First-principles data

Calculations on the reaction Ir(C2H4)2(Cp)* → Ir(C2H4)(Cp)* + C2H4* on Ir(111) with RPBE//rev-vdW-DF2 (remark: only an estimate, as no saddle converged) yield an apparent activation barrier, referenced to the gas-phase reactant of 1.71 eV.
With transition-state theory on ωB97M-V//r2SCAN+rVV10, we obtain for the reaction [C4H9O3P]H* + Hf(OtBu)4 → [C4H9O3P]Hf(OtBu)3* + tBuOH (Hf(OtBu)4 = tetrakis(tert-butoxo)hafnium) at a full inhibitor layer of butylphosphonic acid (bound by BuPO3H2 + OH* → PC4H10O3* + H2O; 3.3 per nm²), less one molecule per cell, on a-HfO2 with an OH site density of 6.7 sites/nm² (A = 1.19 nm², P = 10 Pa) (remark: not checked against measurements; crowded by its periodic images; one patch of a glass that a learned potential made; other bonds change too; with estimated vibrations) a lg(r_net / s⁻¹) per site, competing pathways excluded, T = 150 °C of 1.3, a lg(r_net / s⁻¹) per site, competing pathways excluded, T = 250 °C of -0.1 and a lg(r_net / s⁻¹) per site, competing pathways excluded, T = 350 °C of -1.1.
With r2SCAN, we obtain for a Ga atom (neighbours O at 1.82, 1.90 and 1.91 Å; H at 1.58 Å; nearest metal Ga at 3.23 Å; 1.58 Å from the defect) at an O vacancy holding two H (charge 0; as two H on metals; the missing O was bonded to 3 Ga; nearest metals Ga at 1.9 Å, Ga at 2.0 Å, Ga at 2.4 Å, Ga at 3.3 Å and Ga at 3.4 Å) in amorphous gallium zinc oxide with an atomic Ga:Zn ratio of 2:1 (remark: not checked against measurements; a learned potential made the glass; with the core hole its sign may differ) a Ga 1s binding energy shift in the initial-state approximation, relative to the Ga mean in the pristine film of 0.58 eV and a change in the atom's initial-state Ga 1s binding energy on introducing the defect of -0.07 eV.
With harmonic transition-state theory on rev-vdW-DF2, we obtain for the reaction N2* → 2 N* on Ni-terminated δ-Ni2Si(100) (axes b < a < c) (remark: this method missed its lab check on barriers; a much lower path may exist) a log10 of the forward rate constant in s⁻¹ at 200 °C of -15.0, a log10 of the forward rate constant in s⁻¹ at 300 °C of -10.4, a log10 of the forward rate constant in s⁻¹ at 400 °C of -7.2, a log10 of the reverse reaction rate per site in s⁻¹ at unit coverages and 300 °C of 0.1 and a log10 of the reactive sticking coefficient at 300 °C of -17.9.